Calculated properties

TmRh3B2 [P6/mmm]; r²SCAN, quasi-harmonic to first order; r2SCAN lattice thermal expansion coefficient (1/a)(da/dT) at 300 K: 4.8 ppm/K; linear thermal expansion coefficient along the b axis at 300 K (r2SCAN): 4.8 ppm/K; thermal expansion coefficient along the c axis at 300 K calculated with r2SCAN: 20.5 ppm/K